Q: What does r2SCAN give for a near-interface Si dangling bond with three C back-bonds at SiO₂ on both polar faces of 4H-SiC, in model 2 (0.7 Å into the 4H-SiC from interface 1, the Si face, (0001), of 4H-SiC against SiO2, total charge 0, reaction: Si• + H2 → Si-H + H) (remark: one path at one site in one model; the same calculation in HSE06 missed its lab check)?
A: The EIS − E(DB⁰) − E(H₂, gas) is 0.49 eV, the transition-state energy relative to the isolated neutral dangling bond and gas-phase H₂ is 1.06 eV and the total-energy change from separated reactants to separated products is 0.90 eV.